Crystal & Symmetry & Case & Theory & Remark & Surface energy per unit area [J m⁻²] \\
\hline
tetragonal Ti$_{5}$PdSb$_{2}$ & I4/mcm, No. 140 & (100)-oriented surface, 10.4 Å film & DFT-PBEsol & - & 1.62 \\
trigonal BaFeTeO$_{6}$ & P312, No. 149 & (11$\bar{2}$0)-oriented surface, 7.6 Å film & DFT-PBEsol & - & 1.02 \\
MoIr2 & Pnma & (100) surface, 9.5 Å film & DFT-HSE06 & doubtful: it includes the strain energy of another functional's geometry & 3.39 \\
Hf2GaC & R-3m & (11-20) surface, 9.8 Å film & HSE12 & doubtful: it includes the strain energy of another functional's geometry & 2.62 \\
CsRbOsO4 & I-4 & (100) surface, 13.2 Å film & HSEsol+SOC & doubtful: it includes the strain energy of another functional's geometry & 0.16 \\
monoclinic Sc$_{2}$Zr$_{2}$O$_{7}$ & C2/m, No. 12 & (010)-oriented surface, 8.9 Å film & DFT-r2SCAN & - & 1.15 \\
rhombohedral TiCu$_{2}$Al$_{4}$ & R3m, No. 160 & (11$\bar{2}$0)-oriented surface, 7.0 Å film & r²SCAN+rVV10 & - & 1.47 \\
K3In2Br5 & I4/mmm & (110) surface, 9.8 Å film & r²SCAN+SOC & doubtful: it includes the strain energy of another functional's geometry & 0.11 \\
Zr4NiAg & P4/mcc & (101) surface, 4.1 Å film & PET-OMat-S (machine-learned potential) & - & 1.50 \\
Ti6Ga2C & Fm-3m & (111) surface, 4.7 Å film & DFT-r2SCAN & doubtful: it includes the strain energy of another functional's geometry & 1.82 \\
orthorhombic Mg$_{2}$LaY$_{2}$ & Cmcm, No. 63 & (001)-oriented surface, 5.5 Å film & vdW-DF-C09 & doubtful: it includes the strain energy of another functional's geometry & 1.09 \\
orthorhombic SrMg$_{2}$O$_{3}$ & Immm, No. 71 & (010)-oriented surface, 6.2 Å film & DFT-PBEsol & - & 1.04 \\